Simulation summary

- Si2H6 adsorbed on Ru/Si-terminated CsCl-type RuSi(110) precovered with 7.2 Cl per nm², 0.97 nm² surface supercell: RPBE//rev-vdW-DF2 (remark: the same calculation in rev-vdW-DF2 missed its lab check on clean surfaces; the surface itself rearranges; the layer rearranges into a higher form than its reference, and a lower one may exist; an adsorbate has partly split; it may split as it lands) change in adsorption energy relative to the clean surface (positive = weaker binding) 1.42 eV
- Ru(C2H5)Cp(CO)2 adsorbed on Ru(0001) precovered with 5.0 O per nm², 1.59 nm² surface supercell: optB88-vdW//rev-vdW-DF2 (remark: the same calculation in rev-vdW-DF2 missed its lab check on clean surfaces) change in adsorption energy relative to the clean surface (positive = weaker binding) 0.49 eV
- SiHI2 adsorbed on Ni-terminated δ-Ni2Si(100) (axes b < a < c) precovered with 5.7 I per nm², 1.05 nm² cell: RPBE//rev-vdW-DF2 (remark: the same calculation in rev-vdW-DF2 missed its lab check on clean surfaces; an adsorbed state may be short-lived) change in adsorption energy relative to the clean surface (positive = weaker binding) 2.15 eV
- Co(EtCp)2 adsorbed on Si-terminated CoSi2(111) precovered with 6.1 Co per nm², 1.49 nm² surface supercell: r²SCAN+rVV10//rev-vdW-DF2 (remark: the same calculation in rev-vdW-DF2 missed its lab check on clean surfaces; may include the slab's own magnetism; includes a transfer of charge that depends on the cell, and is probably overstated; it binds differently on the clean surface) change in adsorption energy relative to the clean surface (positive = weaker binding) 0.04 eV
- Ir(CH2CHCH2)(CO)3 on CH2CHCH2/Ir(111) at a precoverage of 3.1 CH2CHCH2/nm², 1.61 nm² surface supercell: RPBE//rev-vdW-DF2 (remark: the same calculation in rev-vdW-DF2 missed its lab check on clean surfaces; a bond is so stretched that an adsorbate may be little more than its pieces; a ligand is bound by another atom than usual; an adsorbed state may be short-lived; it may split as it lands) change in adsorption energy relative to the clean surface (positive = weaker binding) 2.12 eV
- SiH2I adsorbed on the Ni/Si-terminated (111) surface of NiSi precovered with 1.9 dmap per nm², 1.54 nm² cell, dmap: 1-dimethylamino-2-propoxide: rev-vdW-DF2 (remark: this method missed its lab check on clean surfaces; the layer has a lower arrangement that the search missed; the clean surface's cell may differ in width) change in adsorption energy relative to the clean surface (positive = weaker binding) 0.00 eV
- RhCl(PF3)2 on O/Rh(111) at an O precoverage of 5.1 atoms/nm², 1.57 nm² surface supercell: rev-vdW-DF2 (remark: this method missed its lab check on clean surfaces; it may split as it lands) change in adsorption energy relative to the clean surface (positive = weaker binding) 0.67 eV
- Mo((CH3)3CN)2(N(CH3)2)2 adsorbed on Mo(321) precovered with 16.2 B per nm², 1.67 nm² cell: optB88-vdW//rev-vdW-DF2 (remark: the same calculation in rev-vdW-DF2 missed its lab check on clean surfaces; an adsorbed state may be short-lived; the clean surface was searched harder than the layer) change in adsorption energy relative to the clean surface (positive = weaker binding) 0.45 eV
- SiH2Cl2 adsorbed on Si-terminated Mo3Si(110) precovered with 7.4 Br per nm², 1.35 nm² cell: rev-vdW-DF2 (remark: this method missed its lab check on clean surfaces; an adsorbed state may be short-lived; it binds differently on the clean surface) change in adsorption energy relative to the clean surface (positive = weaker binding) 1.26 eV
- SiH2Cl adsorbed on Si-terminated tetragonal MoSi2(112) precovered with 2.4 (CH3)3CN per nm², 1.65 nm² cell: RPBE//rev-vdW-DF2 (remark: the same calculation in rev-vdW-DF2 missed its lab check on clean surfaces; an adsorbed state may be short-lived; the clean surface's cell may differ in width) change in adsorption energy relative to the clean surface (positive = weaker binding) 0.80 eV
- TiBr4 on Si-terminated C54 TiSi2(111) with 5.9 preadsorbed I atoms per nm², 1.36 nm² surface supercell: optB88-vdW//rev-vdW-DF2 (remark: the same calculation in rev-vdW-DF2 missed its lab check on clean surfaces; an adsorbed state may be short-lived; the layer has a lower arrangement that the search missed; it binds differently on the clean surface) change in adsorption energy relative to the clean surface (positive = weaker binding) 0.30 eV
- Co(CH2CHCH2)(CO)3 adsorbed on the I-precovered (5.1 nm⁻²), Co/Si-terminated CoSi(100) surface, 1.56 nm² surface supercell: RPBE//rev-vdW-DF2 (remark: the same calculation in rev-vdW-DF2 missed its lab check on clean surfaces; an adsorbed state may be short-lived; it binds differently on the clean surface) change in adsorption energy relative to the clean surface (positive = weaker binding) 0.35 eV
- H2 adsorbed on the Cl-precovered (6.9 nm⁻²), Al/Rh-terminated RhAl(110) surface, 1.01 nm² surface supercell: r²SCAN+rVV10//rev-vdW-DF2 (remark: the same calculation in rev-vdW-DF2 missed its lab check on clean surfaces; it may split as it lands) change in adsorption energy relative to the clean surface (positive = weaker binding) 0.35 eV
- HI adsorbed on the I-precovered (6.0 nm⁻²), Al/Sc-terminated Al3Sc(111) surface, 1.16 nm² surface supercell: rev-vdW-DF2 (remark: this method missed its lab check on clean surfaces; it binds differently on the clean surface) change in adsorption energy relative to the clean surface (positive = weaker binding) 0.28 eV
- CoCl2 adsorbed on the Cl-precovered (6.6 nm⁻²), Al/Co-terminated CoAl(110) surface, 0.91 nm² surface supercell: optB88-vdW//rev-vdW-DF2 (remark: the same calculation in rev-vdW-DF2 missed its lab check on clean surfaces; it may split as it lands) change in adsorption energy relative to the clean surface (positive = weaker binding) 0.94 eV
- Cu(hfac)(vtms) adsorbed on Al-terminated θ-CuAl2(001) precovered with 1.6 hfac per nm², 1.83 nm² cell, hfac: hexafluoroacetylacetonate, vtms: vinyltrimethylsilane, SiC5H12: r²SCAN+rVV10//rev-vdW-DF2 (remark: the same calculation in rev-vdW-DF2 missed its lab check on clean surfaces; the surface itself rearranges; the layer rearranges into a higher form than its reference, and a lower one may exist; it may split as it lands; it binds differently on the clean surface) change in adsorption energy relative to the clean surface (positive = weaker binding) 0.65 eV
- TaF5 adsorbed on the Si-terminated (10-12) face of TaSi2 after preadsorption of 3.9 N(CH3)2 species per nm², 1.53 nm² surface supercell: optB88-vdW//rev-vdW-DF2 (remark: the same calculation in rev-vdW-DF2 missed its lab check on clean surfaces; it binds differently on the clean surface) change in adsorption energy relative to the clean surface (positive = weaker binding) 0.39 eV